Calculated properties

At the HSE06+D3(BJ) level, Ta2ReS4Se2 (P3m1, trigonal) (remark: doubtful) shows an atomic volume of 19 A^3/atom.
At the optB88-vdW level, Hf3Pt2FeAl3 (P-62m, hexagonal) shows a spin polarization near E_F of 0.24 % and a max. atomic spin moment m_s of 0.930 μB.
At the HSE06+D3(BJ) level, C38H40Cl6N6O2S2 (P-1, triclinic) (under 2 GPa pressure) (remark: doubtful) shows an electron band mass of 0.96 m₀.
According to r2SCAN meta-GGA, tetragonal MoB has an electronic density of states near the Fermi level (within about 0.2 eV) of 0.312 states/eV per atom.
According to r2SCAN meta-GGA, La4Ni3O8 (I4/mmm) (at 2 GPa) has an electronic density of states near the Fermi level (within about 0.4 eV) of 0.214 states/eV per atom.
At the SG4 level, SrBi2S4 (R-3m, rhombohedral) (remark: doubtful: it includes the strain energy of another functional's geometry) shows a total energy with respect to the R3m structure of -176.3 meV/atom.
At the HSE06 hybrid DFT level, Cd2CoC10N4O8H14Cl4 (P-1, triclinic) shows a G_VRH of 7.61 GPa, a VRH-averaged elastic modulus E of 19.86 GPa, a max. atomic spin moment m_s of 2.715 μB, a Poisson's ratio (Voigt–Reuss–Hill average) of 0.306, a polycrystalline longitudinal sound velocity of 3.489 km s⁻¹ and a transverse elastic wave velocity in the polycrystal of 1.846 km s⁻¹.
According to DFT-LDA, wurtzite GaP (P63mc, hexagonal) (shear strain of +1.5% between the [1-100] and [0001] directions) (remark: doubtful) has an electron band mass of 0.17 m₀. When GaP (F-43m) is measured, the electron mass is 0.25 m_e (n-type, cyclotron mass, B along [100], pulsed-field cyclotron resonance).
At the r2SCAN meta-GGA level, BaTiS4 (C2/c, monoclinic) (under biaxial strain of +1% in the (100) plane) (remark: doubtful) shows an electron band mass of 2.71 m₀.
At the PET-OMat-S (machine-learned potential) level, La2Ta2C3 (C2/m, monoclinic) (remark: without LO-TO splitting) shows a highest phonon wavenumber at q = 0 (without LO–TO splitting) of 635 cm^-1.
At the r2SCAN meta-GGA level, LiLuS2 (R-3m, rhombohedral) shows an electron band mass of 0.44 m₀.
At the r2SCAN meta-GGA level, CaGa4O7 (C2/c, monoclinic) (shear strain of +3% between the [100] and [010] directions) shows a ⟨d_NN⟩ of 1.872 Å, a shortest center-to-vertex distance in the O coordination polyhedron of 1.807 Å and a d_max from O to its first coordination shell of 1.891 Å.
According to r2SCAN meta-GGA, NiSe2 (P-3m1) has an electronic density of states near the Fermi level (within about 0.2 eV) of 0.443 states/eV per atom and a mean Fermi velocity ⟨v_F⟩ of 4.650 10⁵ m/s.
At the rev-vdW-DF2 level, HgB2C8N8 (P-3m1, trigonal) shows an electron band mass of 1.43 m₀.
At the optPBE-vdW level, Fe2Co5Zn (I4/mmm, tetragonal) shows an electronic density of states near the Fermi level (within about 0.2 eV) of 0.965 states/eV per atom, a spin polarization near E_F of -69.23 % and a max. atomic spin moment m_s of 2.642 μB.
According to EAM (force field), Pt2NiAg3 (C2/m) has a G_VRH of 56.05 GPa, a VRH-averaged elastic modulus E of 151.8 GPa, a Poisson's ratio (Voigt–Reuss–Hill average) of 0.354, a polycrystalline longitudinal sound velocity of 4.157 km s⁻¹, a transverse elastic wave velocity in the polycrystal of 1.977 km s⁻¹ and a θ_D from elastic constants of 269.0 K.
According to HISS, Mo2TaNbAs6 (Cm, monoclinic) has a theoretical energy band gap of 0.0 eV.
At the PET-OMat-S (machine-learned potential) level, PuGa (Pm-3m, cubic) shows an atomic volume of 23 A^3/atom.
According to r2SCAN meta-GGA, TiSiGe (P2/c, monoclinic) has a lattice constant a of 4.875 Å, a b of 8.651 Å, a cell length c of 4.871 Å, a density ρ of 5.520 g/cm^3, a ⟨d_NN⟩ of 2.542 Å and a β (conventional cell) of 119.5 deg.
According to DFT-LDA, hexagonal NbB2 has an atomic volume of 9 A^3/atom.
At the DFT-LDA level, CdHg4SeTe4 (Imm2) shows a formation enthalpy of -0.1 eV per atom.
At the PET-OMAD-S (machine-learned potential) level, Li3Y3Pd2PtSi3 (Cm, monoclinic) (Imm2-ordered) shows an atomic volume of 16 A^3/atom.
According to rev-vdW-DF2+SOC, MnP2Se2 (P-3m1, trigonal) has a magnetization M of 0.4 Bohr magnetons per atom.
At the r2SCAN meta-GGA level, CdHg3MgTe5 (R3m, rhombohedral) (under 1.5 GPa pressure) shows an atomic volume of 34 A^3/atom.